DFT results

disilver sulfide (Ag₂S) (space group Cmcm), +2.4% biaxial strain in the (100) plane
functional: DFT-PBE
energy relative to the unstrained cell: 2.659 meV/atom
mean in-plane stress, positive in tension: 0.699 GPa